Relaxed structures from a DFT study of these cases:
- C on O's site with added H near the interface of amorphous Al2O3 on amorphous InGaZn4O7
- C on O's site near the interface of amorphous Al2O3 on amorphous InGaZn4O7

They can include metastable forms and reference structures, such as a clean host or a free molecule. Learned potentials proposed many of the starting structures, and made any amorphous part.

A periodic cell (Al52CGa11In11O154Zn44, charge +2), relaxed in r2SCAN:
273
Lattice="11 0 0 0 11 0 0 0 25.5228" pbc="T T T"
O 2.148 0.324 0.003
Al 3.587 1.358 0.025
Zn 3.509 4.433 0.027
Zn 0.512 1.338 0.116
O 5.51 3.99 0.124
Al 10.618 4.616 0.322
O 8.493 7.676 0.279
Zn 2.199 6.966 0.385
Zn 10.491 7.922 0.391
Zn 5.048 8.615 0.383
Ga 6.609 0.527 0.527
In 7.346 5.747 0.496
O 6.974 9.751 0.6
O 3.182 8.826 0.787
Zn 8.6 2.396 1.367
O 2.922 5.593 1.466
O 5.979 7.166 1.472
O 3.958 1.883 1.679
O 10.392 1.609 1.76
O 7.711 4.122 1.965
O 6.834 1.474 2.131
O 10.718 4.563 2.129
O 0.842 7.609 2.093
In 7.71 8.508 2.132
In 5.62 3.233 2.188
Zn 4.413 6.451 2.421
Zn 2.395 8.877 2.625
Zn 1.292 5.718 2.654
Zn 10.797 10.97 2.726
O 9.524 9.51 2.853
Ga 3.056 0.922 3.017
O 1.689 10.634 3.047
Zn 0.357 2.807 3.057
O 4.749 4.742 3.339
O 8.587 6.903 3.259
Zn 10.521 7.894 3.518
In 8.942 4.752 3.615
O 4.421 10.841 3.632
O 2.123 2.392 3.73
O 3.746 7.832 3.659
O 6.979 9.675 3.699
Zn 6.297 0.594 3.787
Zn 5.186 8.991 4.369
O 1.788 5.406 4.534
Ga 8.723 10.214 4.53
O 5.089 2.266 4.647
O 10.221 3.307 4.582
O 10.396 0.203 4.743
In 3.275 3.8 4.756
Zn 5.709 5.667 4.798
O 7.336 4.57 4.938
O 0.831 8.297 4.917
Zn 2.516 7.225 5.129
Ga 8.168 7.197 5.119
O 7.793 0.684 5.347
Zn 1.066 10.264 5.263
O 9.771 6.231 5.404
O 6.364 7.332 5.42
Zn 4.388 0.605 5.544
O 8.9 8.801 5.702
Zn 9.634 1.714 5.75
In 0.216 4.718 5.965
O 2.59 0.273 6.114
In 6.327 3.212 6.145
O 4.612 4.654 6.121
O 5.204 9.886 6.132
O 1.896 3.524 6.661
In 10.67 7.942 6.748
O 3.422 7.754 6.772
Zn 6.816 10.81 6.871
Zn 1.626 1.592 7.037
O 8.639 3.1 7.016
Zn 5.49 8.228 7.165
O 5.853 1.519 7.332
C 9.409 4.078 7.309
O 0.962 9.522 7.315
Zn 2.993 9.633 7.315
O 0.807 6.205 7.499
O 10.771 1.375 7.552
Zn 4.749 5.223 7.944
O 6.367 4.124 8.217
Zn 2.523 6.907 8.236
O 9.059 4.891 8.267
O 6.904 9.608 8.386
Ga 2.139 3.846 8.496
O 5.67 6.84 8.49
Zn 4.336 1.14 8.562
Zn 0.185 10.691 8.585
In 8.646 8.477 8.748
O 2.679 2.114 8.871
Zn 6.853 2.424 8.916
O 4.003 10.266 8.867
Zn 10.297 2.527 8.977
Zn 7.276 5.657 8.955
Zn 10.662 5.819 9.035
O 3.217 5.15 9.147
O 0.536 3.939 9.484
O 9.617 10.171 9.662
O 8.604 2.175 9.935
O 2.485 7.761 9.909
O 5.676 1.355 10.039
Zn 5.892 10.219 10.037
O 7.713 7.08 10.227
O 1.311 10.983 10.169
Zn 5.674 7.38 10.358
O 10.629 6.907 10.564
Ga 8.676 0.386 10.723
In 2.994 9.665 10.658
In 2.186 1.723 10.991
Zn 3.597 5.12 11.222
Ga 1.29 7.298 11.198
O 4.918 8.905 11.25
O 6.594 3.814 11.348
Ga 8.349 3.366 11.424
Zn 10.906 10.053 11.377
O 7.254 10.564 11.404
Ga 5.356 2.385 11.495
O 3.717 3.201 11.537
Zn 0.491 4.447 11.474
O 9.562 4.674 11.651
Zn 8.989 7.154 11.7
O 3.507 0.348 11.869
O 10.047 0.706 11.871
O 5.075 6.192 11.874
O 1.85 5.745 12.09
O 1.302 8.906 12.068
O 0.86 2.723 12.246
O 9.466 8.843 12.604
Zn 6.503 5.286 12.775
O 8.403 2.381 12.998
Zn 4.803 7.868 12.973
Zn 7.755 9.681 13.034
O 5.593 1.609 13.227
Ga 10.265 2.025 13.17
Al 4.1 0.494 13.495
O 8.09 6.296 13.459
Zn 9.73 5.298 13.628
Zn 0.058 8.627 13.671
O 3.067 7.513 13.849
Al 2.052 6.052 14.022
Zn 4.324 3.229 14.13
O 0.218 6.667 14.107
O 6.44 8.365 14.066
Ga 7.054 2.344 14.244
Zn 1.639 2.629 14.189
O 2.759 4.398 14.239
O 10.428 3.697 14.342
O 6.236 4.075 14.329
O 4.265 9.928 14.346
O 0.231 1.186 14.412
O 3.218 1.599 14.435
O 7.225 10.711 14.624
Al 7.649 7.309 14.911
O 1.274 9.594 14.873
Al 2.892 8.872 14.954
Al 5.833 9.771 15.261
Al 0.381 10.965 15.588
O 9.157 7.787 15.768
O 7.791 1.889 15.856
O 1.76 6.011 15.902
Al 8.143 0.183 16.038
O 4.333 5.708 15.991
Al 0.112 6.741 15.967
O 9.713 10.397 15.968
Al 10.718 3.766 16.073
Al 2.928 4.471 16.131
Al 5.896 4.796 16.057
O 6.839 6.389 16.146
O 1.458 3.26 16.226
O 4.633 3.26 16.164
O 10.084 5.407 16.524
O 5.33 0.153 16.558
O 3.21 8.372 16.602
O 6.444 8.911 16.687
O 7.371 4.176 17.009
Al 9.741 8.94 16.981
O 0.874 0.545 17.088
Al 4.835 1.783 17.113
O 0.34 8.172 17.062
O 9.832 2.882 17.247
Al 3.541 6.512 17.413
Al 1.602 2.01 17.518
Al 8.572 5.353 17.532
Al 7.936 2.557 17.578
O 7.727 0.011 17.767
Al 6.438 7.457 17.767
Al 1.922 8.635 17.829
O 3.271 1.54 17.922
O 3.031 4.752 17.9
Al 6.074 10.245 17.986
O 6.152 2.329 18.232
O 5.061 6.517 18.404
O 7.809 6.613 18.522
O 2.441 7.196 18.637
O 9.467 9.422 18.67
O 2.206 10.031 18.83
O 1.085 2.952 18.914
O 5.935 8.805 19.05
O 8.78 1.908 19.116
Al 10.197 3.073 19.101
O 9.179 4.583 19.094
Al 3.304 0.349 19.239
O 5.063 0.121 19.328
Al 8.926 0.141 19.259
Al 2.482 4.199 19.454
Al 5.715 3.108 19.734
O 3.908 3.123 20.074
O 6.449 4.701 20.06
O 1.119 5.297 20.067
Al 8.176 5.629 20.137
Al 5.184 5.94 20.072
O 0.71 8.406 20.143
Al 9.984 8.513 20.075
O 10.654 0.241 20.272
Al 2.003 6.967 20.332
Al 1.172 10.139 20.413
O 9.3 7.011 20.471
O 3.555 5.599 20.625
Al 4.998 8.667 20.553
O 7.731 10.804 20.575
O 2.425 0.435 20.787
Al 6.076 0.35 20.859
O 10.518 3.018 20.946
O 3.273 8.363 20.979
O 5.845 2.067 21.157
O 5.832 7.185 21.171
Al 0.559 4.351 21.413
Al 10.717 1.418 21.678
O 9.503 9.191 21.669
O 5.279 9.986 21.672
Al 4.165 2.631 21.82
O 2.174 3.744 22.042
O 8.357 5.54 22.011
O 1.803 6.649 22.136
Al 9 7.288 22.198
Al 8.367 10.472 22.251
O 0.94 10.059 22.362
O 9.215 1.11 22.55
Al 3.259 5.354 22.489
Al 2.322 0.316 22.584
Al 2.934 8.089 22.748
O 3.919 1.157 22.791
O 4.659 4.082 22.77
O 6.811 0.316 23.019
O 1.031 1.609 22.967
O 10.78 4.803 22.957
Al 5.93 7.252 23.042
O 7.612 7.925 23.035
O 4.175 6.851 23.146
Al 8.95 4.556 23.299
O 10.401 7.491 23.296
O 7.523 3.369 23.364
Al 10.588 9.312 23.365
Al 5.044 10.577 23.394
O 3.238 9.851 23.506
Al 7.868 1.655 23.552
Al 0.798 6.364 23.652
Al 1.614 3.283 23.775
Al 5.994 4.201 23.901
O 8.931 9.924 23.932
O 2.252 5.107 24.079
O 6.463 5.871 24.101
O 5.738 8.864 24.119
O 1.908 7.87 24.235
Al 7.665 8.87 24.584
O 2.996 2.762 24.766
Al 2.097 9.572 25.018
O 5.026 0.426 25.093
O 0.366 3.199 25.114
O 9.019 4.757 25.079
O 0.268 9.553 25.086
O 7.966 1.506 25.286
O 0.307 6.167 25.422

A periodic cell (Al52CGa11In11O154Zn44), relaxed in r2SCAN:
273
Lattice="11 0 0 0 11 0 0 0 25.5228" pbc="T T T"
Zn 3.55 4.388 0.042
Al 3.596 1.334 0.057
Zn 0.53 1.311 0.222
O 5.496 3.883 0.159
O 8.564 7.76 0.176
Al 10.664 4.562 0.347
Zn 2.242 6.964 0.384
Zn 5.077 8.631 0.387
Ga 6.631 0.479 0.473
Zn 10.505 7.878 0.469
O 7.001 9.716 0.596
In 7.535 5.8 0.66
O 3.188 8.833 0.786
Zn 8.609 2.255 1.424
O 2.986 5.594 1.439
O 5.976 7.2 1.419
O 3.941 1.834 1.714
O 10.41 1.498 1.853
O 7.74 3.91 2.047
O 6.827 1.366 2.064
O 10.845 4.434 2.136
O 0.862 7.587 2.124
In 7.743 8.411 2.153
In 5.662 3.17 2.26
Zn 4.461 6.497 2.4
O 8.578 6.508 2.475
Zn 1.353 5.663 2.582
Zn 2.393 8.881 2.636
Zn 10.758 10.846 2.84
Ga 3.072 0.93 3.101
O 9.543 9.303 3.078
O 1.699 10.651 3.058
Zn 0.347 2.732 3.176
O 4.849 4.827 3.313
In 8.97 4.766 3.564
Zn 10.571 7.687 3.637
O 3.818 7.902 3.627
O 6.97 9.617 3.644
Zn 6.295 0.603 3.749
O 2.167 2.418 3.805
O 4.431 10.898 3.8
O 5.321 2.456 4.444
O 1.982 5.443 4.436
Zn 5.293 8.965 4.443
Ga 8.627 10.185 4.57
O 10.236 3.333 4.718
In 3.445 3.807 4.732
O 10.356 0.16 4.812
Zn 5.791 5.669 4.768
O 9.956 6.226 4.893
O 0.973 8.403 4.91
Zn 2.618 7.262 5.057
O 7.685 0.73 5.151
O 7.572 4.828 5.202
Zn 1.148 10.373 5.258
O 6.45 7.269 5.445
Zn 4.516 0.665 5.641
In 0.376 4.867 5.739
Zn 9.5 1.66 5.846
O 2.649 0.379 6.069
Ga 8.275 6.474 6.108
In 6.528 3.205 6.199
O 4.728 4.616 6.155
O 8.362 9.438 6.242
O 5.205 9.764 6.279
O 1.844 3.608 6.634
O 3.37 7.735 6.763
In 10.966 8.117 6.784
Zn 1.606 1.66 6.946
C 8.797 8.252 6.855
Zn 6.841 10.797 6.888
Zn 5.379 7.907 6.968
O 5.507 1.515 7.116
O 8.285 2.442 7.22
Zn 3.168 9.701 7.292
O 0.814 6.223 7.379
O 1.142 9.675 7.433
O 10.813 1.462 7.535
O 8.883 5.479 7.699
Zn 4.74 5.002 8.061
Zn 2.559 6.842 8.23
Zn 9.778 2.845 8.449
O 6.372 4.033 8.361
Ga 1.91 3.878 8.486
O 5.581 6.77 8.502
Zn 4.232 1.255 8.571
Zn 0.207 10.87 8.625
Zn 6.97 2.187 8.757
Zn 7.314 5.674 8.84
Zn 10.389 5.874 8.788
O 7.152 10.448 8.772
O 2.552 2.194 8.915
In 8.346 8.71 8.934
O 3.976 10.362 8.943
O 3.11 5.096 9.147
O 0.22 4.043 9.276
O 9.702 10.141 9.726
O 2.48 7.73 9.886
O 5.609 1.499 9.996
O 8.623 2.205 10.041
O 7.609 7.152 10.234
Zn 5.747 10.405 10.186
O 1.274 0.009 10.268
O 10.543 6.991 10.318
Zn 5.564 7.364 10.342
Ga 8.594 0.373 10.638
In 2.923 9.653 10.651
In 2.183 1.739 11.008
Ga 1.178 7.274 11.069
Zn 3.486 5.143 11.229
Zn 0.334 4.437 11.286
O 4.854 8.906 11.25
Ga 8.315 3.437 11.407
O 6.567 3.898 11.435
Zn 10.863 10.05 11.397
Ga 5.348 2.492 11.47
O 7.193 10.635 11.5
O 3.675 3.237 11.615
O 9.458 4.843 11.631
Zn 8.972 7.052 11.629
O 3.522 0.345 11.849
O 4.977 6.198 11.887
O 9.822 0.521 12.041
O 1.697 5.734 12.032
O 1.234 8.838 12.023
O 0.717 2.731 12.126
O 9.402 8.696 12.621
Zn 6.442 5.349 12.803
O 8.434 2.553 13.046
Zn 4.759 7.887 12.966
Zn 7.804 9.703 13.036
Ga 10.221 1.96 13.109
O 5.582 1.658 13.222
Al 4.087 0.532 13.477
O 8.034 6.267 13.531
Zn 0.025 8.608 13.641
Zn 9.684 5.296 13.654
O 3.014 7.521 13.845
Al 1.981 6.07 13.997
Zn 1.563 2.73 14.129
Zn 4.286 3.257 14.089
O 0.185 6.681 14.142
O 6.371 8.347 14.098
Ga 7.038 2.404 14.228
O 2.728 4.441 14.222
O 3.142 1.652 14.346
O 10.525 3.762 14.34
O 0.22 1.24 14.4
O 6.189 4.107 14.354
O 4.226 9.967 14.353
O 7.214 10.675 14.641
O 1.24 9.611 14.83
Al 7.609 7.322 14.93
Al 2.858 8.889 14.939
Al 5.801 9.761 15.257
Al 0.376 10.995 15.55
O 7.768 1.895 15.842
O 9.102 7.822 15.801
O 1.744 6.013 15.919
Al 8.124 0.191 16.027
O 4.324 5.721 16.005
Al 0.106 6.748 15.984
O 9.712 10.434 15.965
Al 10.732 3.802 16.078
Al 2.917 4.481 16.128
Al 5.878 4.804 16.064
O 1.466 3.276 16.237
O 4.591 3.262 16.16
O 6.841 6.393 16.2
O 10.063 5.432 16.549
O 5.316 0.168 16.563
O 3.18 8.388 16.59
O 6.372 8.908 16.706
O 7.359 4.177 17.003
Al 9.737 8.971 16.971
O 0.904 0.542 17.052
Al 4.829 1.796 17.114
O 0.33 8.191 17.058
O 9.837 2.892 17.227
Al 3.528 6.512 17.426
Al 1.609 2.012 17.505
Al 8.53 5.384 17.527
Al 7.944 2.569 17.561
Al 6.422 7.467 17.794
Al 1.912 8.643 17.83
O 7.722 10.992 17.758
O 3.272 1.545 17.936
O 3.031 4.754 17.911
Al 6.058 10.249 17.991
O 6.154 2.337 18.225
O 5.043 6.53 18.43
O 7.786 6.62 18.564
O 2.43 7.203 18.64
O 9.475 9.421 18.67
O 2.202 10.034 18.833
O 1.086 2.946 18.907
O 8.79 1.901 19.09
Al 10.199 3.081 19.089
O 9.157 4.576 19.079
O 5.945 8.814 19.078
Al 8.926 0.135 19.249
Al 3.305 0.348 19.248
O 5.066 0.136 19.335
Al 2.49 4.189 19.467
Al 5.722 3.101 19.734
O 3.921 3.115 20.092
O 6.451 4.691 20.062
O 1.126 5.29 20.075
Al 5.189 5.931 20.091
O 0.719 8.401 20.148
Al 9.991 8.491 20.066
Al 8.18 5.617 20.153
O 10.659 0.244 20.262
Al 2.016 6.957 20.345
Al 1.166 10.136 20.424
O 9.337 6.977 20.473
O 3.562 5.584 20.638
Al 5.018 8.644 20.579
O 7.734 10.805 20.56
O 2.424 0.418 20.791
Al 6.084 0.349 20.876
O 10.527 3.028 20.931
O 3.29 8.336 20.99
O 5.873 2.072 21.158
O 5.843 7.162 21.197
Al 0.567 4.352 21.43
O 9.499 9.175 21.643
Al 10.727 1.427 21.664
O 5.278 9.983 21.667
Al 4.208 2.636 21.846
O 2.188 3.742 22.05
O 8.36 5.538 22.027
O 1.819 6.629 22.15
Al 9.015 7.288 22.197
Al 8.389 10.476 22.229
O 0.931 10.057 22.368
O 9.215 1.125 22.511
Al 3.274 5.332 22.516
Al 2.327 0.31 22.588
O 3.934 1.144 22.77
O 4.697 4.082 22.811
Al 2.957 8.065 22.762
O 1.045 1.609 22.934
O 6.819 0.319 22.995
O 10.78 4.795 22.971
O 7.622 7.93 23.019
Al 5.961 7.219 23.095
O 4.197 6.825 23.169
Al 8.942 4.571 23.344
O 10.424 7.48 23.281
O 7.536 3.372 23.396
Al 10.601 9.297 23.391
Al 5.046 10.557 23.391
Al 7.886 1.655 23.545
O 3.237 9.837 23.495
Al 0.807 6.346 23.673
Al 1.627 3.248 23.785
O 8.953 9.946 23.895
Al 6.022 4.209 23.995
O 2.262 5.077 24.093
O 5.741 8.867 24.1
O 6.52 5.871 24.208
O 1.922 7.853 24.238
Al 7.698 8.883 24.571
O 3.006 2.725 24.77
Al 2.1 9.559 25.022
O 5.022 0.401 25.078
O 0.376 3.138 25.116
O 9.061 4.726 25.121
O 0.278 9.519 25.107
O 8.023 1.448 25.264
O 0.336 6.131 25.445
O 2.151 0.31 25.505

A periodic cell (Al52CGa11In11O154Zn44, charge -1, net moment 1 μB), relaxed in r2SCAN:
273
Lattice="11 0 0 0 11 0 0 0 25.5228" pbc="T T T"
Zn 0.54 1.365 0.125
Zn 3.537 4.42 0.06
O 8.535 7.721 0.128
O 5.511 3.942 0.156
Al 10.656 4.588 0.37
Zn 5.074 8.61 0.354
Ga 6.616 0.454 0.483
Zn 2.177 7.011 0.47
Zn 10.461 7.9 0.502
In 7.488 5.741 0.649
O 6.981 9.689 0.553
O 3.206 8.88 0.777
Zn 8.569 2.263 1.408
O 5.935 7.167 1.38
O 2.959 5.598 1.459
O 10.405 1.553 1.731
O 3.907 1.855 1.656
O 6.785 1.345 2.063
O 7.713 3.889 2.074
O 10.84 4.446 2.15
O 0.949 7.6 2.144
In 7.71 8.347 2.109
In 5.634 3.168 2.268
O 8.549 6.447 2.411
Zn 4.454 6.479 2.435
Zn 10.742 10.824 2.529
Zn 1.345 5.653 2.662
Zn 2.523 8.93 2.658
O 9.588 9.291 2.784
O 1.675 10.675 2.933
Ga 3.05 0.989 3.058
Zn 0.304 2.716 3.164
O 4.829 4.823 3.339
O 6.992 9.674 3.511
In 8.925 4.771 3.613
Zn 10.637 7.792 3.614
O 3.836 7.879 3.68
Zn 6.175 0.56 3.753
O 2.133 2.428 3.812
O 4.304 10.869 3.779
O 5.256 2.422 4.329
Ga 8.667 10.211 4.361
O 10.324 0.278 4.515
O 1.895 5.46 4.531
Zn 5.441 8.784 4.478
O 10.204 3.325 4.702
In 3.381 3.851 4.779
Zn 5.905 5.548 4.812
O 9.906 6.336 4.831
O 6.694 7.242 4.827
O 0.94 8.452 4.994
Zn 1.024 10.419 4.952
O 7.715 0.689 5.062
Zn 2.597 7.285 5.137
O 7.587 4.56 5.318
Ga 8.315 7.253 5.625
O 9.043 8.956 5.636
Zn 4.293 0.286 5.696
Zn 9.451 1.661 5.708
In 0.273 4.801 5.907
O 2.386 0.166 6.128
In 6.359 2.987 6.095
O 5.532 9.809 6.107
O 4.749 4.652 6.151
O 1.931 3.563 6.648
O 3.371 7.914 6.789
In 10.782 7.999 6.77
Zn 6.923 0.09 6.912
O 5.236 1.439 6.989
Zn 1.595 1.662 6.998
O 7.992 1.917 7.284
Zn 8.063 5.236 7.339
O 10.741 1.374 7.408
O 0.96 6.251 7.368
Zn 2.57 9.607 7.393
O 9.834 4.427 7.55
C 8.881 7.096 7.572
Zn 5.179 8.764 7.681
O 0.75 9.387 7.846
Zn 5.12 5.369 7.967
O 6.649 4.166 8.072
Zn 2.696 6.83 8.221
Zn 9.652 2.674 8.304
Ga 2.221 3.881 8.491
Zn 4.236 1.065 8.575
O 5.578 7.123 8.552
O 6.786 9.966 8.568
Zn 10.991 10.901 8.664
Zn 10.663 5.696 8.836
O 3.879 10.161 8.771
O 2.616 2.095 8.867
Zn 6.928 2.442 8.878
In 8.217 8.517 9.048
O 3.457 5.102 9.063
O 0.731 4.108 9.544
O 9.468 10.195 9.727
O 5.64 1.477 9.94
O 2.571 7.64 9.938
O 8.667 2.283 10.05
O 1.222 0.001 10.225
O 10.575 6.938 10.316
Zn 5.875 10.339 10.301
Zn 5.647 7.325 10.431
In 2.902 9.639 10.63
Ga 8.659 0.507 10.794
O 7.515 7.737 10.822
In 2.108 1.766 10.948
Zn 3.542 5.176 11.136
Ga 1.211 7.246 11.066
O 4.828 8.975 11.28
Ga 5.329 2.472 11.44
Ga 8.355 3.521 11.424
O 6.575 3.876 11.399
Zn 0.458 4.454 11.426
Zn 10.805 9.975 11.351
O 3.672 3.248 11.552
O 7.203 10.839 11.597
O 9.537 4.87 11.694
Zn 9.064 7.056 11.672
O 3.499 0.391 11.789
O 4.991 6.201 11.946
O 1.255 8.837 11.991
O 9.976 0.581 12.052
O 1.79 5.781 12.112
O 0.784 2.728 12.246
O 9.509 8.756 12.658
Zn 6.475 5.352 12.802
Zn 7.77 9.585 12.947
O 8.443 2.534 13.013
Zn 4.77 7.917 12.96
O 5.568 1.67 13.193
Ga 10.248 2.013 13.18
Al 4.08 0.534 13.423
O 8.054 6.264 13.579
Zn 9.722 5.352 13.711
Zn 0.121 8.633 13.667
O 3.057 7.557 13.89
Al 2.057 6.086 14.015
Zn 4.303 3.255 14.072
O 6.406 8.368 14.08
Ga 7.05 2.373 14.199
Zn 1.61 2.704 14.159
O 0.251 6.697 14.202
O 6.211 4.088 14.344
O 2.749 4.434 14.261
O 4.262 9.99 14.33
O 3.175 1.629 14.362
O 10.494 3.776 14.366
O 0.193 1.296 14.514
O 7.25 10.688 14.606
O 1.298 9.666 14.846
Al 7.612 7.333 14.95
Al 2.906 8.933 14.963
Al 5.838 9.794 15.234
Al 0.393 0.005 15.597
O 7.791 1.9 15.824
O 9.083 7.817 15.844
Al 8.153 0.192 16.002
O 4.35 5.705 16.014
O 1.833 6.039 15.982
Al 0.189 6.736 16.034
O 9.735 10.424 15.975
Al 10.745 3.785 16.091
Al 5.904 4.801 16.051
O 4.6 3.256 16.153
Al 2.964 4.45 16.151
O 6.823 6.402 16.198
O 1.48 3.275 16.26
O 5.334 0.179 16.552
O 10.119 5.434 16.582
O 3.211 8.427 16.611
O 6.386 8.921 16.686
O 7.393 4.186 16.989
Al 9.745 8.966 16.978
O 0.905 0.539 17.112
Al 4.835 1.794 17.109
O 0.355 8.213 17.06
O 9.846 2.889 17.244
Al 3.505 6.507 17.404
Al 1.614 2.017 17.537
Al 7.953 2.566 17.549
Al 8.56 5.393 17.533
O 7.741 0.008 17.741
Al 6.416 7.473 17.776
Al 1.937 8.668 17.843
O 3.283 1.549 17.942
O 3.059 4.736 17.934
Al 6.076 10.261 17.976
O 6.162 2.352 18.209
O 5.026 6.557 18.421
O 7.781 6.622 18.555
O 2.419 7.204 18.631
O 9.487 9.433 18.672
O 1.089 2.955 18.933
O 2.233 10.045 18.858
O 8.783 1.913 19.099
Al 10.197 3.089 19.103
O 9.164 4.59 19.088
O 5.954 8.828 19.059
Al 8.938 0.147 19.243
O 5.09 0.155 19.328
Al 3.328 0.366 19.269
Al 2.498 4.202 19.497
Al 5.728 3.101 19.725
O 6.446 4.696 20.047
O 3.929 3.102 20.101
O 1.115 5.314 20.068
Al 8.174 5.633 20.148
Al 5.18 5.933 20.066
Al 10.002 8.508 20.068
O 0.728 8.424 20.15
O 10.67 0.266 20.264
Al 2.013 6.973 20.34
Al 1.175 10.157 20.435
O 9.339 6.994 20.461
O 3.556 5.577 20.623
Al 5.02 8.644 20.555
O 7.751 10.801 20.551
O 2.433 0.435 20.808
Al 6.106 0.347 20.88
O 10.513 3.047 20.942
O 3.297 8.33 20.979
O 5.896 2.074 21.151
O 5.846 7.161 21.166
Al 0.545 4.386 21.427
O 9.521 9.19 21.641
O 5.274 9.984 21.643
Al 10.727 1.446 21.672
Al 4.24 2.625 21.844
O 2.167 3.776 22.029
O 8.366 5.546 22.015
O 1.82 6.648 22.146
Al 9.029 7.294 22.189
Al 8.399 10.474 22.225
O 0.928 10.083 22.383
O 9.216 1.129 22.515
Al 3.269 5.338 22.504
Al 2.326 0.327 22.611
O 3.943 1.147 22.773
O 4.694 4.084 22.792
Al 2.968 8.06 22.762
O 1.044 1.639 22.937
O 6.818 0.315 22.96
O 10.768 4.828 22.966
O 7.622 7.956 22.97
O 4.207 6.816 23.142
Al 5.969 7.22 23.059
Al 8.934 4.582 23.346
O 10.434 7.495 23.273
O 7.527 3.374 23.379
Al 10.603 9.305 23.401
Al 5.048 10.54 23.375
Al 7.872 1.656 23.535
O 3.245 9.827 23.471
Al 0.816 6.365 23.689
Al 1.639 3.297 23.769
O 8.953 9.947 23.895
Al 6.016 4.221 23.976
O 2.26 5.1 24.082
O 5.733 8.855 24.062
O 6.543 5.874 24.154
O 1.944 7.85 24.253
Al 7.692 8.87 24.549
O 3.033 2.765 24.733
Al 2.106 9.56 25.009
O 5.023 0.396 25.053
O 0.401 3.202 25.095
O 9.052 4.701 25.124
O 0.281 9.513 25.119
O 7.985 1.442 25.251
O 2.145 0.339 25.384
Al 3.599 1.349 25.52
O 0.31 6.162 25.453
